{"compound": "ordered PdGe₀.₅Si₀.₅", "space_group": "Pmc2₁", "method": "DFT-LDA", "electronic DOS in a window of about ±0.4 eV centered on the Fermi energy [states/eV per atom]": 0.282}